DFT results

formula & case & theory & remark & result & measured \\
\hline
Al2O3/crystalline TaWN2 interface & - & r²SCAN & a learned potential made the glass; this method failed its lab check & effective work function of the metal on the dielectric 4.983 eV & - \\
Sn(100)/HfO2(101) (tetragonal zirconia structure) interface & - & r2SCAN+rVV10 & this method failed a lab check: a work of adhesion's change between two substrates & ideal work of separation (W_sep) 0.53 J m-2; work of adhesion Wad (at most 2γ_metal) 0.53 J m-2; wetting angle θ 96 ° & - \\
orthorhombic Pd7Se4(100) grown on tetragonal SnO(001) & - & r2SCAN+rVV10 & this method failed a lab check: work of separation & separation work 1.39 J m-2 & - \\
monolayer InSe on Al(100) & - & r2SCAN+rVV10 & - & unrelaxed work of separation W_sep 0.298 J m-2; monolayer–substrate separation 3.312 Å; contact work function 4.403 eV; vacuum level shift on adding the 2D layer 0.030 eV & - \\
ZrMo2 on AlGaN2(000-1) & - & r2SCAN with HSE06 band edges & this method failed its lab check & n-type Schottky barrier height 0.91 eV; p-type Schottky barrier height 3.28 eV & - \\
Pd/β-Ga2O3(001) metal-semiconductor junction & - & r2SCAN with HSE06 band edges & this method failed its lab check & n-type Schottky barrier height 1.42 eV; p-type Schottky barrier height 2.77 eV & Pd on Ga2O3 (β): Schottky barrier for electrons 1.28 eV (single crystal, (010) face, 300 K, C-V) \\
SbI3/GaSe bilayer & - & r2SCAN+rVV10 with HSE06 band edges & this method failed a lab check: barrier for holes & VBM of GaSe relative to SbI3 0.108 eV & - \\
cubic YMg(100) grown on cubic IrP3(100) & - & r2SCAN+rVV10 & this method failed a lab check: work of separation & separation work 4.24 J m-2 & - \\
amorphous Ho0.6Hf0.4O1.7 on GaN & - & r²SCAN & a learned potential made the glass & ρ (insulator) 8.724 g/cm^3; optical dielectric constant of the insulator 3.883 & - \\
RuAl(110)/LiAlO2(100) (γ-LiAlO2 type) interface & - & r2SCAN+rVV10 with HSE06 band edges & - & n-type Schottky barrier height 2.71 eV & - \\
orthorhombic W2C(111) grown on cubic Ca3SnO(110) & - & r2SCAN+rVV10 & this method failed a lab check: work of separation & separation work 2.14 J m-2 & - \\
P6/mmm HfB2(10-11) on R3m BaTiO3(11-20) & - & r2SCAN+rVV10 & this method failed a lab check: work of separation & separation work 1.84 J m-2 & - \\
fluorite CaF2(111) grown on rhombohedral ScCl3(0001) & - & r2SCAN+rVV10 & - & separation work 0.24 J m-2; shortest interfacial contact distance 3.25 Å; interface dipole potential 0.16 eV & - \\
La(111)/Zr-terminated ZrB2(0001) (aluminium diboride type) interface & - & r2SCAN+rVV10 & - & ideal work of separation (W_sep) 2.69 J m-2; work of adhesion Wad (at most 2γ_metal) 1.70 J m-2; wetting angle θ 0 ° & - \\
As substituting for Si at the CoSi(001)/Si(001) interface & 1.35×10¹⁴ atoms/cm² & HSE06 & a nearly equal site gives another shift; the contact is strongly strained; the reference site may not be converged; an idealized interface; the same calculation in r2SCAN failed its lab check & segregation energy relative to bulk silicon -0.91 eV; energy of segregation to the interface from within CoSi -1.90 eV; partitioning energy (bulk CoSi minus bulk Si) 0.99 eV & - \\
fcc Al(100) grown on orthorhombic BaGeO3(001) & - & r2SCAN+rVV10 & - & shortest interfacial contact distance 1.86 Å; interface dipole potential 2.58 eV & - \\
1L SnO/Ga(010) interface & - & r2SCAN+rVV10 with HSE06 band edges & this method failed a lab check: a barrier's change between two contacts, against spectra & n-type Schottky barrier height 1.64 eV; p-type Schottky barrier height 2.349 eV & - \\
Pd(001) on Zr-ended CaZrO3(010) (orthorhombic perovskite structure) & - & r2SCAN+rVV10 with HSE06 band edges & - & n-type Schottky barrier height 3.03 eV & - \\
Cr/SiGe(110) metal-semiconductor junction & - & r2SCAN with HSE06 band edges & - & n-type Schottky barrier height 0.37 eV; p-type Schottky barrier height 0.66 eV & - \\
I-42d ZnSiAs2(101) on I-42d ZnGeAs2(101), fit 2 & - & r2SCAN+rVV10 & not checked against measurements & VBM of ZnSiAs2 relative to ZnGeAs2 -0.23 eV; CBM of ZnSiAs2 relative to ZnGeAs2 0.50 eV & - \\
R3m InSe(0001) on P-3m1 Nd2O2Se(0001) & - & r2SCAN+rVV10 with HSE06 band edges & 4f levels left out & VBM of InSe relative to Nd2O2Se -1.03 eV; CBM of InSe relative to Nd2O2Se -2.89 eV & - \\
ZrO2/crystalline HfMoC2 interface, with 7 O/nm² at the interface & - & r²SCAN & a learned potential made the glass & electrode work function (WF) after interface cleavage 5.415 eV & - \\
Pd2Ga on ZnO(000-1) & - & r2SCAN with HSE06 band edges & this method failed its lab check & n-type Schottky barrier height 0.42 eV; p-type Schottky barrier height 2.08 eV & - \\
ZrO2/crystalline Ti3ScN4 interface, with 7 O/nm² at the interface & - & r2SCAN with HSE06 band edges & a learned potential made the glass; doubtful & p-type Schottky barrier height 4.262 eV & - \\
monolayer WSe2 on Tl(10-10) & - & r2SCAN+rVV10 & - & unrelaxed work of separation W_sep 0.379 J m-2; monolayer–substrate separation 3.118 Å; contact work function 3.666 eV; vacuum level shift on adding the 2D layer 0.314 eV & - \\
P substituting for Si at the HfSi2(010)/Si(001) interface & 1.69×10¹⁴ atoms/cm² & HSE06 & an idealized interface; the same calculation in r2SCAN failed its lab check & n-type Schottky barrier ΦBn 0.21 eV; φB,p 0.95 eV & - \\
fcc Pt(111) grown on layered antiperovskite Na4OI2(001) & - & r2SCAN+rVV10 & this method failed a lab check: work of separation & separation work 0.72 J m-2 & - \\
Cr3Ge/InP(110) metal-semiconductor junction & - & r²SCAN & - & interfacial energy γ 1.59 J m-2 & - \\
Sc3CoC4/ZnTe(110) metal-semiconductor junction & - & r2SCAN with HSE06 band edges & this method failed its lab check & n-type Schottky barrier height 0.42 eV; p-type Schottky barrier height 1.54 eV & - \\
Cu(001) on BaSO4(001) (baryte structure) & - & r2SCAN+rVV10 & this method failed a lab check: a work of adhesion's change between two substrates & ideal work of separation (W_sep) 0.49 J m-2; work of adhesion Wad (at most 2γ_metal) 0.49 J m-2; wetting angle θ 139 ° & - \\
trigonal Co2AlSi2(01-11)/tetragonal InGaAs2(001) [zincblende (100)] stack & - & r2SCAN+rVV10 with HSE06 band edges & this method failed a lab check: a barrier's change between two metals on one substrate & n-type Schottky barrier height 0.05 eV; p-type Schottky barrier height 0.51 eV & - \\
cubic YPt3(100) grown on orthorhombic Ca2Sn(001) & - & r2SCAN+rVV10 & this method failed a lab check: work of separation & separation work 3.10 J m-2 & - \\